Na3Zn2Bi3 (Cmcm, orthorhombic) by r2SCAN+rVV10, from the Fermi surface → directionally averaged Drude plasma energy 1.08 eV
Th2IrCl2 (P-3m1, trigonal) by r2SCAN+rVV10, from the Fermi surface → directionally averaged Drude plasma energy 2.53 eV
Cs3PdPb5Te (P21/m) by r2SCAN+rVV10, from the Fermi surface → directionally averaged Drude plasma energy 1.80 eV